Calculations on Ca2ZrTiGe2O10 (P-1) with r²SCAN yield a vibrational frequency with the highest IR intensity of 485 cm⁻¹, an intensity of the strongest IR band of 2114 km/mol, a summed IR intensity ΣI_IR of 17786 km/mol and a wavenumber of the highest-lying longitudinal polar phonon of 861 cm⁻¹.
With r²SCAN and HSE06, we obtain for Ba₂Gd₂Si₄O₁₃ (C2/c) a vibrational frequency with the highest IR intensity of 995 cm⁻¹, an intensity of the strongest IR band of 1929 km/mol, a summed IR intensity ΣI_IR of 15320 km/mol and a wavenumber of the highest-lying longitudinal polar phonon of 1093 cm⁻¹.
With r²SCAN, we obtain for neodymium orthoarsenate (NdAsO₄) (P2₁/c) a vibrational frequency with the highest IR intensity of 783 cm⁻¹, an intensity of the strongest IR band of 649 km/mol, a summed IR intensity ΣI_IR of 3792 km/mol and a wavenumber of the highest-lying longitudinal polar phonon of 921 cm⁻¹.
With r²SCAN, we obtain for In3AsO7 (C2221) a vibrational frequency with the highest IR intensity of 400 cm⁻¹, an intensity of the strongest IR band of 1155 km/mol, a summed IR intensity ΣI_IR of 8317 km/mol and a wavenumber of the highest-lying longitudinal polar phonon of 860 cm⁻¹.
With r²SCAN, we obtain for Dy₂GeO₅ (C2/c) a vibrational frequency with the highest IR intensity of 529 cm⁻¹, an intensity of the strongest IR band of 603 km/mol, a summed IR intensity ΣI_IR of 5593 km/mol and a wavenumber of the highest-lying longitudinal polar phonon of 864 cm⁻¹.
With PBEsol+U, we obtain for alpha-copper divanadate a vibrational frequency with the highest IR intensity of 730 cm⁻¹, an intensity of the strongest IR band of 3126 km/mol, a summed IR intensity ΣI_IR of 12177 km/mol and a wavenumber of the highest-lying longitudinal polar phonon of 999 cm⁻¹.
Calculations on In₅As₃Se₃ (Pmm2) with r²SCAN+rVV10 and r²SCAN yield a vibrational frequency with the highest IR intensity of 223 cm⁻¹, an intensity of the strongest IR band of 438 km/mol, a summed IR intensity ΣI_IR of 2138 km/mol and a wavenumber of the highest-lying longitudinal polar phonon of 248 cm⁻¹.
Calculations on manganese(III) arsenate (MnAsO₄) (P2₁/c) with r²SCAN+U and HSE06 yield a vibrational frequency with the highest IR intensity of 739 cm⁻¹, an intensity of the strongest IR band of 974 km/mol, a summed IR intensity ΣI_IR of 4824 km/mol and a wavenumber of the highest-lying longitudinal polar phonon of 963 cm⁻¹.
With r²SCAN+U+rVV10 and HSE06, we obtain for FeSn2(BO3)2 (C2/m) a vibrational frequency with the highest IR intensity of 1295 cm⁻¹, an intensity of the strongest IR band of 3422 km/mol, a summed IR intensity ΣI_IR of 8891 km/mol and a wavenumber of the highest-lying longitudinal polar phonon of 1404 cm⁻¹.
With r²SCAN, we obtain for Bi₂OF₄ (C2/c) a vibrational frequency with the highest IR intensity of 157 cm⁻¹, an intensity of the strongest IR band of 889 km/mol, a summed IR intensity ΣI_IR of 3419 km/mol and a wavenumber of the highest-lying longitudinal polar phonon of 529 cm⁻¹.
With r²SCAN+U and HSE06, we obtain for MnWO₃ (R3̄) a vibrational frequency with the highest IR intensity of 454 cm⁻¹, an intensity of the strongest IR band of 1174 km/mol, a summed IR intensity ΣI_IR of 4250 km/mol and a wavenumber of the highest-lying longitudinal polar phonon of 637 cm⁻¹.
With r²SCAN+rVV10 and r²SCAN, we obtain for zirconium disulphide (ZrS₂) (P6₃mc) a vibrational frequency with the highest IR intensity of 162 cm⁻¹, an intensity of the strongest IR band of 2367 km/mol, a summed IR intensity ΣI_IR of 2463 km/mol and a wavenumber of the highest-lying longitudinal polar phonon of 349 cm⁻¹.
With r²SCAN, we obtain for Ca₅Ga₂As₆ (Pbam) a vibrational frequency with the highest IR intensity of 190 cm⁻¹, an intensity of the strongest IR band of 1025 km/mol, a summed IR intensity ΣI_IR of 4231 km/mol and a wavenumber of the highest-lying longitudinal polar phonon of 269 cm⁻¹.
Calculations on 1T-PtS2 (P-3m1) with r²SCAN+rVV10 and r²SCAN yield a vibrational frequency with the highest IR intensity of 310 cm⁻¹, an intensity of the strongest IR band of 408 km/mol, a summed IR intensity ΣI_IR of 408 km/mol and a wavenumber of the highest-lying longitudinal polar phonon of 328 cm⁻¹.
Calculations on Pr2SiO4(CN2) (P-1) with r²SCAN yield a vibrational frequency with the highest IR intensity of 2044 cm⁻¹, an intensity of the strongest IR band of 4143 km/mol, a summed IR intensity ΣI_IR of 10063 km/mol and a wavenumber of the highest-lying longitudinal polar phonon of 2131 cm⁻¹.
With r²SCAN, we obtain for Mg₂PN₃ (Cmc2₁) a vibrational frequency with the highest IR intensity of 978 cm⁻¹, an intensity of the strongest IR band of 1299 km/mol, a summed IR intensity ΣI_IR of 6225 km/mol and a wavenumber of the highest-lying longitudinal polar phonon of 1123 cm⁻¹.
With r²SCAN+rVV10 and r²SCAN, we obtain for ZrSn2F8 (C2/m) a vibrational frequency with the highest IR intensity of 434 cm⁻¹, an intensity of the strongest IR band of 1159 km/mol, a summed IR intensity ΣI_IR of 5060 km/mol and a wavenumber of the highest-lying longitudinal polar phonon of 591 cm⁻¹.
Calculations on K5La4Si4O16F (I-4) with r²SCAN yield a vibrational frequency with the highest IR intensity of 879 cm⁻¹, an intensity of the strongest IR band of 3079 km/mol, a summed IR intensity ΣI_IR of 18899 km/mol and a wavenumber of the highest-lying longitudinal polar phonon of 982 cm⁻¹.
Calculations on CdBe₄Te₅ (I4̄m2) with r²SCAN+rVV10 and r²SCAN yield a vibrational frequency with the highest IR intensity of 438 cm⁻¹, an intensity of the strongest IR band of 2057 km/mol, a summed IR intensity ΣI_IR of 3379 km/mol and a wavenumber of the highest-lying longitudinal polar phonon of 504 cm⁻¹.
With r²SCAN, we obtain for monocalcium gallate (CaGa₂O₄) (Pna2₁) a vibrational frequency with the highest IR intensity of 519 cm⁻¹, an intensity of the strongest IR band of 356 km/mol, a summed IR intensity ΣI_IR of 3965 km/mol and a wavenumber of the highest-lying longitudinal polar phonon of 792 cm⁻¹.
Calculations on LaNiO₂(O₂) (P1̄) with r²SCAN+U and HSE06 yield a vibrational frequency with the highest IR intensity of 603 cm⁻¹, an intensity of the strongest IR band of 1336 km/mol, a summed IR intensity ΣI_IR of 3432 km/mol and a wavenumber of the highest-lying longitudinal polar phonon of 737 cm⁻¹.
With r²SCAN+rVV10 and r²SCAN, we obtain for BaB₂Se₄ (Cccm) a vibrational frequency with the highest IR intensity of 528 cm⁻¹, an intensity of the strongest IR band of 1664 km/mol, a summed IR intensity ΣI_IR of 2541 km/mol and a wavenumber of the highest-lying longitudinal polar phonon of 623 cm⁻¹.
With r²SCAN and HSE06, we obtain for Ba₂AgF₈ (Immm) a vibrational frequency with the highest IR intensity of 200 cm⁻¹, an intensity of the strongest IR band of 352 km/mol, a summed IR intensity ΣI_IR of 1872 km/mol and a wavenumber of the highest-lying longitudinal polar phonon of 606 cm⁻¹.
Calculations on SrIn₂Se₄ (Cccm) with r²SCAN+rVV10 and r²SCAN yield a vibrational frequency with the highest IR intensity of 165 cm⁻¹, an intensity of the strongest IR band of 295 km/mol, a summed IR intensity ΣI_IR of 1324 km/mol and a wavenumber of the highest-lying longitudinal polar phonon of 242 cm⁻¹.